We ran HSE06 + SOC on electron transport in Sr2CuGaO3S in #129 and found that its thermoelectric power (TEP) at 600 K with doping of 1e+18 per cubic centimetre is -437 uV/K, its thermoelectric power (TEP) at 600 K with doping of 1e+19 per cubic centimetre is -244 uV/K and its thermoelectric power (TEP) at 600 K with doping of 1e+20 per cubic centimetre is -85 uV/K. We ran HSE06 + SOC on electron transport in CaBiCuS3 in #11 and found that its thermoelectric power (TEP) at 600 K with doping of 1e+18 per cubic centimetre is -579 uV/K, its thermoelectric power (TEP) at 600 K with doping of 1e+19 per cubic centimetre is -381 uV/K, its thermoelectric power (TEP) at 600 K with doping of 1e+20 per cubic centimetre is -188 uV/K and its thermoelectric power (TEP) at 600 K with doping of 1e+21 per cubic centimetre is -50 uV/K. We ran HSE06 + SOC on electrons in Mg3N2 in R-3c and found that its thermoelectric power (TEP) at 600 K with doping of 1e+18 per cubic centimetre is -385 uV/K, its thermoelectric power (TEP) at 600 K with doping of 1e+19 per cubic centimetre is -197 uV/K and its thermoelectric power (TEP) at 600 K with doping of 1e+20 per cubic centimetre is -63 uV/K. When electron transport in Rb2C6O4Br2·2H2O in #14 is calculated with HSE06 + SOC (remark: The electrons are so heavy that they may hop rather than move in bands, which the calculation assumes), the thermoelectric power (TEP) at 600 K with doping of 1e+18 per cubic centimetre is -763 uV/K, the thermoelectric power (TEP) at 600 K with doping of 1e+19 per cubic centimetre is -564 uV/K, the thermoelectric power (TEP) at 600 K with doping of 1e+20 per cubic centimetre is -365 uV/K and the thermoelectric power (TEP) at 600 K with doping of 1e+21 per cubic centimetre is -156 uV/K. We ran r²SCAN + SOC on holes in the valence band of SrAg2GeSeS3 in #1 (remark: The undoped crystal's own electrons and holes change the coefficient by 10 μV/K or more up to 10¹⁸ per cm³ at 900 K, and the second set's often at heavier doping and lower temperature too. Those values hang on the gap, and on giving electrons and holes the same relaxation time. r2SCAN usually makes a gap too narrow. HSE06 gives these bands a gap of 1.25 eV) and found that its thermoelectric power (TEP) at 600 K with doping of 1e+18 per cubic centimetre is 485 uV/K, its thermoelectric power (TEP) at 600 K with doping of 1e+19 per cubic centimetre is 290 uV/K and its thermoelectric power (TEP) at 600 K with doping of 1e+20 per cubic centimetre is 120 uV/K. When holes in the valence band of Ag2CdSiTeSe3 in #8 is calculated with r²SCAN + SOC (remark: The undoped crystal's own electrons and holes change the coefficient by 10 μV/K or more up to 10¹⁸ per cm³ at 600 K and up to 10¹⁹ at 900 K, and the second set's often at heavier doping and lower temperature too. Those values, of which some even have their sign reversed, hang on the gap, and on giving electrons and holes the same relaxation time. r2SCAN usually makes a gap too narrow. HSE06 gives these bands a gap of 1.20 eV), the thermoelectric power (TEP) at 600 K with doping of 1e+18 per cubic centimetre is 669 uV/K, the thermoelectric power (TEP) at 600 K with doping of 1e+19 per cubic centimetre is 482 uV/K, the thermoelectric power (TEP) at 600 K with doping of 1e+20 per cubic centimetre is 285 uV/K and the thermoelectric power (TEP) at 600 K with doping of 1e+21 per cubic centimetre is 97 uV/K. When holes in the valence band of AgAuTe in #12 is calculated with r²SCAN + SOC (remark: The undoped crystal's own electrons and holes change the coefficient by 10 μV/K or more up to 10²¹ per cm³ at 300 K, up to 10²¹ at 600 K and up to 10²¹ at 900 K, and the second set's often at heavier doping and lower temperature too. Those values hang on the overlap, and on giving electrons and holes the same relaxation time. r2SCAN can close a real gap. HSE06 gives these bands no gap), the thermoelectric power (TEP) at 600 K with doping of 1e+18 per cubic centimetre is 15 uV/K, the thermoelectric power (TEP) at 600 K with doping of 1e+19 per cubic centimetre is 15 uV/K, the thermoelectric power (TEP) at 600 K with doping of 1e+20 per cubic centimetre is 17 uV/K and the thermoelectric power (TEP) at 600 K with doping of 1e+21 per cubic centimetre is 27 uV/K. We ran r²SCAN + SOC on holes in the valence band of Cu2ZnIn2S5 in #8 (remark: The undoped crystal's own electrons and holes change the coefficient by 10 μV/K or more up to 10¹⁹ per cm³ at 600 K and up to 10²⁰ at 900 K, and the second set's often at heavier doping and lower temperature too. Those values, of which some even have their sign reversed, hang on the gap, and on giving electrons and holes the same relaxation time. r2SCAN usually makes a gap too narrow. HSE06 gives these bands a gap of 1.17 eV) and found that its thermoelectric power (TEP) at 600 K with doping of 1e+18 per cubic centimetre is -82 uV/K, its thermoelectric power (TEP) at 600 K with doping of 1e+19 per cubic centimetre is 343 uV/K, its thermoelectric power (TEP) at 600 K with doping of 1e+20 per cubic centimetre is 205 uV/K and its thermoelectric power (TEP) at 600 K with doping of 1e+21 per cubic centimetre is 68 uV/K. We ran HSE06 + SOC on holes in the valence band of Cd4TeSe3 in #25 and found that its thermoelectric power (TEP) at 600 K with doping of 1e+18 per cubic centimetre is 565 uV/K, its thermoelectric power (TEP) at 600 K with doping of 1e+19 per cubic centimetre is 370 uV/K, its thermoelectric power (TEP) at 600 K with doping of 1e+20 per cubic centimetre is 189 uV/K and its thermoelectric power (TEP) at 600 K with doping of 1e+21 per cubic centimetre is 56 uV/K. We ran HSE06 + SOC on holes in the valence band of cubic barium bismuthate in #225 and found that its thermoelectric power (TEP) at 600 K with doping of 1e+18 per cubic centimetre is -54 uV/K, its thermoelectric power (TEP) at 600 K with doping of 1e+19 per cubic centimetre is 102 uV/K, its thermoelectric power (TEP) at 600 K with doping of 1e+20 per cubic centimetre is 281 uV/K and its thermoelectric power (TEP) at 600 K with doping of 1e+21 per cubic centimetre is 93 uV/K. We ran r²SCAN + SOC on electron transport in orthorhombic perovskite scandium aluminate and found that its thermoelectric power (TEP) at 600 K with doping of 1e+18 per cubic centimetre is -799 uV/K, its thermoelectric power (TEP) at 600 K with doping of 1e+19 per cubic centimetre is -600 uV/K, its thermoelectric power (TEP) at 600 K with doping of 1e+20 per cubic centimetre is -402 uV/K and its thermoelectric power (TEP) at 600 K with doping of 1e+21 per cubic centimetre is -207 uV/K. We ran HSE06 + SOC on holes in ilmenite-type ZnSiO3 in R-3 and found that its thermoelectric power (TEP) at 600 K with doping of 1e+18 per cubic centimetre is 852 uV/K, its thermoelectric power (TEP) at 600 K with doping of 1e+19 per cubic centimetre is 654 uV/K, its thermoelectric power (TEP) at 600 K with doping of 1e+20 per cubic centimetre is 456 uV/K and its thermoelectric power (TEP) at 600 K with doping of 1e+21 per cubic centimetre is 263 uV/K. We ran r²SCAN + SOC on holes in the valence band of spinel zinc indate (remark: The holes are so heavy that they may hop rather than move in bands, which the calculation assumes) and found that its thermoelectric power (TEP) at 600 K with doping of 1e+18 per cubic centimetre is 894 uV/K, its thermoelectric power (TEP) at 600 K with doping of 1e+19 per cubic centimetre is 696 uV/K, its thermoelectric power (TEP) at 600 K with doping of 1e+20 per cubic centimetre is 497 uV/K and its thermoelectric power (TEP) at 600 K with doping of 1e+21 per cubic centimetre is 297 uV/K. When holes in the valence band of Ba2BiO4 in #1 is calculated with HSE06 + SOC, the thermoelectric power (TEP) at 600 K with doping of 1e+18 per cubic centimetre is 389 uV/K, the thermoelectric power (TEP) at 600 K with doping of 1e+19 per cubic centimetre is 393 uV/K, the thermoelectric power (TEP) at 600 K with doping of 1e+20 per cubic centimetre is 199 uV/K and the thermoelectric power (TEP) at 600 K with doping of 1e+21 per cubic centimetre is 37 uV/K. When electron transport in wurtzite indium(III) phosphide is calculated with HSE06 + SOC, the thermoelectric power (TEP) at 600 K with doping of 1e+18 per cubic centimetre is -289 uV/K and the thermoelectric power (TEP) at 600 K with doping of 1e+19 per cubic centimetre is -122 uV/K. When holes in the valence band of Sr2Sb2O2Se3 in #12 is calculated with HSE06 + SOC, the thermoelectric power (TEP) at 600 K with doping of 1e+18 per cubic centimetre is 517 uV/K, the thermoelectric power (TEP) at 600 K with doping of 1e+19 per cubic centimetre is 323 uV/K, the thermoelectric power (TEP) at 600 K with doping of 1e+20 per cubic centimetre is 158 uV/K and the thermoelectric power (TEP) at 600 K with doping of 1e+21 per cubic centimetre is 59 uV/K. When electron transport in titanium pyroarsenate (TiAs2O7) in #15 is calculated with HSE06 + SOC, the thermoelectric power (TEP) at 600 K with doping of 1e+18 per cubic centimetre is -712 uV/K, the thermoelectric power (TEP) at 600 K with doping of 1e+19 per cubic centimetre is -514 uV/K, the thermoelectric power (TEP) at 600 K with doping of 1e+20 per cubic centimetre is -321 uV/K and the thermoelectric power (TEP) at 600 K with doping of 1e+21 per cubic centimetre is -149 uV/K. When holes in the valence band of La3MoN5 in #140 is calculated with r²SCAN + SOC (remark: The undoped crystal's own electrons and holes change the coefficient by 10 μV/K or more up to 10¹⁹ per cm³ at 900 K, and the second set's often at heavier doping and lower temperature too. Those values hang on the gap, and on giving electrons and holes the same relaxation time. r2SCAN usually makes a gap too narrow. HSE06 gives these bands a gap of 1.48 eV), the thermoelectric power (TEP) at 600 K with doping of 1e+18 per cubic centimetre is 739 uV/K, the thermoelectric power (TEP) at 600 K with doping of 1e+19 per cubic centimetre is 542 uV/K, the thermoelectric power (TEP) at 600 K with doping of 1e+20 per cubic centimetre is 345 uV/K and the thermoelectric power (TEP) at 600 K with doping of 1e+21 per cubic centimetre is 156 uV/K. When electrons in Ga5As3S3 in Pmm2 is calculated with HSE06 + SOC, the thermoelectric power (TEP) at 600 K with doping of 1e+18 per cubic centimetre is -391 uV/K, the thermoelectric power (TEP) at 600 K with doping of 1e+19 per cubic centimetre is -213 uV/K and the thermoelectric power (TEP) at 600 K with doping of 1e+20 per cubic centimetre is -99 uV/K. When holes in the valence band of C12H12CdN12 in #2 is calculated with HSE06 + SOC (remark: The holes are so heavy that they may hop rather than move in bands, which the calculation assumes), the thermoelectric power (TEP) at 600 K with doping of 1e+18 per cubic centimetre is 817 uV/K, the thermoelectric power (TEP) at 600 K with doping of 1e+19 per cubic centimetre is 619 uV/K, the thermoelectric power (TEP) at 600 K with doping of 1e+20 per cubic centimetre is 421 uV/K and the thermoelectric power (TEP) at 600 K with doping of 1e+21 per cubic centimetre is 226 uV/K. When electron transport in AgPt2S4 in #10 is calculated with HSE06 + SOC, the thermoelectric power (TEP) at 600 K with doping of 1e+18 per cubic centimetre is -557 uV/K, the thermoelectric power (TEP) at 600 K with doping of 1e+19 per cubic centimetre is -361 uV/K, the thermoelectric power (TEP) at 600 K with doping of 1e+20 per cubic centimetre is -181 uV/K and the thermoelectric power (TEP) at 600 K with doping of 1e+21 per cubic centimetre is -70 uV/K. We ran HSE06 + SOC on holes in chalcopyrite InAlAs2 in I-42d and found that its thermoelectric power (TEP) at 600 K with doping of 1e+18 per cubic centimetre is 580 uV/K, its thermoelectric power (TEP) at 600 K with doping of 1e+19 per cubic centimetre is 384 uV/K, its thermoelectric power (TEP) at 600 K with doping of 1e+20 per cubic centimetre is 204 uV/K and its thermoelectric power (TEP) at 600 K with doping of 1e+21 per cubic centimetre is 86 uV/K. We ran r²SCAN + SOC on holes in the valence band of Sn5O6 in #14 and found that its thermoelectric power (TEP) at 600 K with doping of 1e+18 per cubic centimetre is 674 uV/K, its thermoelectric power (TEP) at 600 K with doping of 1e+19 per cubic centimetre is 476 uV/K, its thermoelectric power (TEP) at 600 K with doping of 1e+20 per cubic centimetre is 281 uV/K and its thermoelectric power (TEP) at 600 K with doping of 1e+21 per cubic centimetre is 99 uV/K. When holes in the valence band of alpha-La2W2O9 is calculated with r²SCAN + SOC, the thermoelectric power (TEP) at 600 K with doping of 1e+18 per cubic centimetre is 722 uV/K, the thermoelectric power (TEP) at 600 K with doping of 1e+19 per cubic centimetre is 524 uV/K, the thermoelectric power (TEP) at 600 K with doping of 1e+20 per cubic centimetre is 326 uV/K and the thermoelectric power (TEP) at 600 K with doping of 1e+21 per cubic centimetre is 129 uV/K. When holes in the valence band of CuInTeS in #24 is calculated with HSE06 + SOC, the thermoelectric power (TEP) at 600 K with doping of 1e+18 per cubic centimetre is 523 uV/K, the thermoelectric power (TEP) at 600 K with doping of 1e+19 per cubic centimetre is 334 uV/K, the thermoelectric power (TEP) at 600 K with doping of 1e+20 per cubic centimetre is 189 uV/K and the thermoelectric power (TEP) at 600 K with doping of 1e+21 per cubic centimetre is 95 uV/K. We ran r²SCAN + SOC on holes in the valence band of Be5Te3Se2 in #119 and found that its thermoelectric power (TEP) at 600 K with doping of 1e+18 per cubic centimetre is 515 uV/K, its thermoelectric power (TEP) at 600 K with doping of 1e+19 per cubic centimetre is 324 uV/K, its thermoelectric power (TEP) at 600 K with doping of 1e+20 per cubic centimetre is 169 uV/K and its thermoelectric power (TEP) at 600 K with doping of 1e+21 per cubic centimetre is 66 uV/K. We ran HSE06 + SOC on electron transport in Mg5SeS4 in #139 and found that its thermoelectric power (TEP) at 600 K with doping of 1e+18 per cubic centimetre is -534 uV/K, its thermoelectric power (TEP) at 600 K with doping of 1e+19 per cubic centimetre is -337 uV/K, its thermoelectric power (TEP) at 600 K with doping of 1e+20 per cubic centimetre is -153 uV/K and its thermoelectric power (TEP) at 600 K with doping of 1e+21 per cubic centimetre is -45 uV/K. When electron transport in caesium carbonate (Cs2CO3) in #62 is calculated with r²SCAN + SOC, the thermoelectric power (TEP) at 600 K with doping of 1e+18 per cubic centimetre is -514 uV/K, the thermoelectric power (TEP) at 600 K with doping of 1e+19 per cubic centimetre is -318 uV/K and the thermoelectric power (TEP) at 600 K with doping of 1e+20 per cubic centimetre is -140 uV/K. When electron transport in Ga4SnSb2Se in #121 is calculated with HSE06 + SOC, the thermoelectric power (TEP) at 600 K with doping of 1e+18 per cubic centimetre is -390 uV/K, the thermoelectric power (TEP) at 600 K with doping of 1e+19 per cubic centimetre is -218 uV/K and the thermoelectric power (TEP) at 600 K with doping of 1e+20 per cubic centimetre is -94 uV/K. We ran HSE06 + SOC on holes in the valence band of tysonite lanthanum trifluoride in #165 and found that its thermoelectric power (TEP) at 600 K with doping of 1e+18 per cubic centimetre is 740 uV/K, its thermoelectric power (TEP) at 600 K with doping of 1e+19 per cubic centimetre is 542 uV/K, its thermoelectric power (TEP) at 600 K with doping of 1e+20 per cubic centimetre is 347 uV/K and its thermoelectric power (TEP) at 600 K with doping of 1e+21 per cubic centimetre is 174 uV/K. When electron transport in olivine-type CaMgGeO4 is calculated with r²SCAN + SOC, the thermoelectric power (TEP) at 600 K with doping of 1e+18 per cubic centimetre is -477 uV/K, the thermoelectric power (TEP) at 600 K with doping of 1e+19 per cubic centimetre is -282 uV/K and the thermoelectric power (TEP) at 600 K with doping of 1e+20 per cubic centimetre is -114 uV/K. We ran r²SCAN + SOC on electron transport in LaB2O4Cl in #2 (remark: The electrons are so heavy that they may hop rather than move in bands, which the calculation assumes) and found that its thermoelectric power (TEP) at 600 K with doping of 1e+18 per cubic centimetre is -921 uV/K, its thermoelectric power (TEP) at 600 K with doping of 1e+19 per cubic centimetre is -722 uV/K, its thermoelectric power (TEP) at 600 K with doping of 1e+20 per cubic centimetre is -524 uV/K and its thermoelectric power (TEP) at 600 K with doping of 1e+21 per cubic centimetre is -325 uV/K.